| crystal | space group | case | method | α at 589 nm based on the HSE06 electronic structure [per μm] | ion-clamped IPA dielectric constant computed on HSE06 bands | Abbe number from the HSE06 band structure |
|---|---|---|---|---|---|---|
| orthorhombic Na2MgBr4 | Cmmm, No. 65 | wavelength: 589 | HSE06 with independent particles | 0 | 2.85 | 37.4 |